Simulation summary

trigonal Sb3Al3N2As4 (P3m1, #156) by DFT-PBEsol => volume per atom 22.1 A^3/atom
orthorhombic magnesium vanadium oxide (MgVO3) (Cmcm, #63), (100) in-plane biaxial strain of -0.8% by DFT-HSE06 => net magnetic moment μ 0.20 μB per atom
trigonal tantalum niobium titanium carbide (TaNb3Ti2C3) (P3m1, #156) by PET-MAD-S 1.6 (machine-learned potential) (remark: without LO-TO splitting) => ω_max(Γ) 610 cm⁻¹
orthorhombic AlGa6AsSb6 (Imm2, #44) by HISS+SOC (remark: doubtful) => conduction-band effective mass 0.15 m_0
C40 CrSi2, (0001) in-plane biaxial strain of -1.5% by revM11 => calculated minimum vertical band gap 6.317 eV [experimental value: unstrained CrSi2 (P6222): smallest direct gap = 0.67 eV (optical absorption)]
cinnabar-type CdTe (P3_121, #152), +0.5% [1-100] uniaxial strain by DFT-r2SCAN => lowest optical phonon frequency at Γ (imaginary shown as negative) 17.65 cm⁻¹
trigonal PbSiTeO6 (P312, #149) by HSE06+BSE => ground-state direct-exciton binding energy 0.381 eV, spectral position of the lowest-energy bright exciton 3.592 eV, refractive index at λ = 589 nm from the Bethe–Salpeter equation 2.085
Li2HgSiSe2Te2 (Fmm2) by DFT-r2SCAN (remark: without LO-TO splitting) => ω_max(Γ) 404 cm⁻¹
tetragonal aluminum ruthenium boride (AlRu2B2) (P4/mbm, #127) by vdW-DF3-opt2 => E_f -0.31 eV atom⁻¹
rhombohedral titanium tin selenide (TiSn2Se6) (R-3, #148) by DFT (LDA) => E_f -0.54 eV atom⁻¹
tetragonal TlNa2PO4 (I-42m, #121) by TPSS (remark: doubtful: it includes the strain energy of another functional's geometry) => E_f -1.94 eV atom⁻¹
cubic titanium selenide (TiSe) (Pm-3m, #221) by DFT-PBEsol => λ 0.355, electronic MFP λ_e (T = 300 K) 7.132 nm
tetragonal barium copper phosphide (BaCu2P2) (I4/mmm, #139) by DFT-HSE06 => density of states within about 0.2 eV of the Fermi energy 0.384 states/eV per atom
tetragonal zirconium nitride (Zr2N) (I4_1/amd, #141) by DFT-r2SCAN (remark: without LO-TO splitting) => ω_max(Γ) 516 cm⁻¹
CaH4S2Br2 (C2/m) by DFT-PBEsol => volume per atom 20.8 A^3/atom
tetragonal CuLiFrPo2 (I-4m2, #119) by rev-vdW-DF2 => density of states within about 0.2 eV of the Fermi energy 0.519 states/eV per atom
tetragonal yttrium scandium sulfide (YScS2) (P4/mmm, #123) by DFT-PBEsol => B_0 105 GPa
orthorhombic Ru-Al compound RuAl2 (Fddd, #70), +0.75% [010] uniaxial strain by MACE-MPA-0 (machine-learned potential) (remark: without LO-TO splitting) => ω_max(Γ) 376 cm⁻¹
NbPt2Ge3 (Pm) by PET-OMat-S (machine-learned potential) => lowest optical phonon frequency at Γ (imaginary shown as negative) 73.20 cm⁻¹
In2Ge2ScGaTe6 (C2) by SCAN+rVV10 (remark: doubtful: it includes the strain energy of another functional's geometry) => energy relative to the composition-weighted average of InGeGaTe3 and InGeScTe3 in their Imm2 forms -7.174 meV atom⁻¹
orthorhombic Ga2NP (Pmc2_1, #26), constrained to the Al2NP lattice by DFT-HSE06 => calculated minimum vertical band gap 1.296 eV
trigonal GaB2NSb2 (P3m1, #156) by DFT-HSE06 => density of states within about 0.2 eV of the Fermi energy 0.058 states/eV per atom
hexagonal titanium selenide (Ti2Se) (P6_3/mmc, #194), constrained to the Zr2Se lattice by DFT-r2SCAN => mean nearest-neighbour distance 2.796 angstrom, mean bond length between the Ti site and its 3 nearest neighbours 2.796 angstrom
AuNCO (Cmcm) by GW (G0W0@HSE06) => calculated band gap E_g 2.64 eV
tetragonal Pd-Cu-Al compound PdCu2Al (P4/mmm, #123) by DFT (LDA) => density of states within about 0.2 eV of the Fermi energy 0.396 states/eV per atom, mean carrier speed at the Fermi energy 6.499 10⁵ m/s
triclinic Hg2CdMg3Se2Te4 (P1, #1) by DFT-r2SCAN => volume per atom 32.1 A^3/atom
Hg3In3As2PSe3 (Cm), +1.5% biaxial strain in the (010) plane by PET-MAD-S 1.6 (machine-learned potential) => energy relative to the unstrained structure 4.038 meV atom⁻¹, average of the two in-plane principal stresses (tension taken as positive) 1.444 GPa
monoclinic Pt2La2IBr (C2/m, #12) by vdW-DF3-opt1 (remark: doubtful) => conduction-band effective mass 1.41 m_0
trigonal Ca-Mg-Bi compound CaMg5Bi4 (P-3m1, #164) by DFT-r2SCAN => calculated minimum vertical band gap 0.701 eV
AlV2C MAX phase, (11-20) in-plane biaxial strain of -0.5% by DFT-HSE06 (remark: without LO-TO splitting) => ω_max(Γ) 722 cm⁻¹
monoclinic W-Ta compound W2Ta3 (C2/m, #12), constrained to the Nb2Ta3 lattice by DFT-r2SCAN => mean nearest-neighbour distance 2.837 angstrom, mean bond length between the W site and its 8 nearest neighbours 2.853 angstrom
AlB2-type ZrB2 by DFT-r2SCAN => density of states within about 0.2 eV of the Fermi energy 0.098 states/eV per atom